{"formula": "(331)-oriented vacancy-ordered double perovskite Rb2PdBr6 surface", "case": "top layer 2 Br (out of RbBr3), then RbBr (out of RbBr3) and Pd, from the bulk band edges", "xc": "HSE06 hybrid DFT", "CBM depth below vacuum [eV]": 5.9}
{"formula": "(101)-oriented stannite Cu2CdSiTe4 surface", "sg": "I-42m", "case": "top layer a half-occupied layer of Cd, then Te, from the bulk band edges", "xc": "r2SCAN+rVV10", "CBM depth below vacuum [eV]": 4.0}
{"formula": "antifluorite Rb2S", "sg": "Fm-3m", "case": "(110) surface, ending in half a plane of Rb2S over Rb2S, from the bulk band edges", "xc": "HSE06 hybrid DFT", "CBM depth below vacuum [eV]": 1.0}
{"formula": "(110)-oriented CsGaTe2 surface", "sg": "C2/c", "case": "top layer 2 Te, then Ga, from the bulk band edges", "xc": "HSE06 hybrid DFT", "CBM depth below vacuum [eV]": 2.7}
{"formula": "(100)-oriented In4Se3 surface", "sg": "Pnnm", "case": "top layer In, then In and InSe, from the bulk band edges", "xc": "r2SCAN+rVV10", "CBM depth below vacuum [eV]": 3.9}
{"formula": "(110)-oriented polar orthorhombic ZrO2 surface", "case": "top layer 2 O, then O, from the bulk band edges", "expt.": "ZrO2 (phase not stated): electron affinity 2.4 eV", "xc": "r2SCAN meta-GGA", "CBM depth below vacuum [eV]": 1.8}
{"formula": "Ga3AlP4", "sg": "I-42m", "case": "(001) surface, ending in half a plane of Ga over 2 P, from the bulk band edges", "xc": "HSE06 hybrid DFT", "CBM depth below vacuum [eV]": 3.1}
{"formula": "(110)-oriented Fe(BF4)F surface", "sg": "C2/c", "case": "top layer F, then BF, from the bulk band edges", "xc": "HSE06 hybrid DFT", "CBM depth below vacuum [eV]": 3.2}
{"formula": "(0001)-oriented Na2(NH3)2B12H12 surface", "sg": "P-3m1", "case": "top layer 3 H, then N and 3 H, from the bulk band edges", "xc": "r2SCAN+rVV10", "CBM depth below vacuum [eV]": 0.0}
{"formula": "KNaTeO3·3H2O", "sg": "P31c", "case": "(10-10) surface, ending in half a plane of Te2O2 over H, from the bulk band edges", "xc": "HSE06 hybrid DFT", "CBM depth below vacuum [eV]": 1.2}
{"formula": "Mg4Te3S", "sg": "Pmn21", "case": "(110) surface, ending in Te over Mg and Te, from the bulk band edges", "xc": "HSE06 hybrid DFT", "CBM depth below vacuum [eV]": 3.2}
{"formula": "Al2MoO6", "sg": "P42/mnm", "case": "(110) surface, ending in O (out of 3 O) over 2 O (out of 3 O) and Al4Mo2O6, from the bulk band edges", "xc": "r2SCAN meta-GGA", "CBM depth below vacuum [eV]": 6.5}
{"formula": "BiScMoO6", "sg": "P-31c", "case": "(10-12) surface, ending in 2 O over O, from the bulk band edges", "xc": "r2SCAN meta-GGA", "CBM depth below vacuum [eV]": 5.2}
{"formula": "half-Heusler YNiBi", "sg": "F-43m", "case": "(110) surface, ending in YNiBi over YNiBi, from the bulk band edges", "xc": "HSE06 hybrid DFT", "CBM depth below vacuum [eV]": 3.3}
{"formula": "ErVO4", "sg": "I41/amd", "case": "(110) surface, ending in 2 O over ErV, from the bulk band edges", "xc": "HSE06 hybrid DFT", "remark": "4f levels left out", "CBM depth below vacuum [eV]": 4.5}
{"formula": "(010)-oriented Cu(OH)F surface", "sg": "P21/c", "case": "top layer CuF, then OH, from the bulk band edges", "xc": "r2SCAN+rVV10", "CBM depth below vacuum [eV]": 4.9}
{"formula": "(010)-oriented BaZnGeSe4 surface", "sg": "Ama2", "case": "top layer a half-occupied layer of Ba, then Se, from the bulk band edges", "xc": "r2SCAN+rVV10", "CBM depth below vacuum [eV]": 2.4}
{"formula": "(01-18)-oriented ordered Hg0.5Cd0.5S surface", "sg": "R3m", "case": "top layer HgCdS2, then HgCdS2, from the bulk band edges", "xc": "HSE06 hybrid DFT", "CBM depth below vacuum [eV]": 5.2}
{"formula": "α-AgGaO2", "sg": "R-3m", "case": "(11-20) surface, ending in AgGaO2 over AgGaO2, from the bulk band edges", "xc": "r2SCAN meta-GGA", "CBM depth below vacuum [eV]": 4.3}
{"formula": "(100)-oriented ordered Ga0.875Al0.125Sb surface", "sg": "F-43m", "case": "top layer a half-occupied layer of Ga, then 4 Sb, from the bulk band edges", "xc": "HSE06 hybrid DFT", "CBM depth below vacuum [eV]": 3.7}
{"formula": "(100)-oriented aeschynite-type YCrWO6 surface", "case": "top layer a half-occupied layer of O, then a half-occupied layer of O, WO, Cr, O, Y, 2 O, 2 O, Y, O, Cr, WO, 2 O, 2 O and WO, from the bulk band edges", "xc": "HSE06 hybrid DFT", "CBM depth below vacuum [eV]": 4.9}
{"formula": "(001)-oriented Ba3BiRu2O9 surface", "sg": "C2/c", "case": "top layer a half-occupied layer of Bi, then O, from the bulk band edges", "xc": "r2SCAN meta-GGA", "CBM depth below vacuum [eV]": 2.8}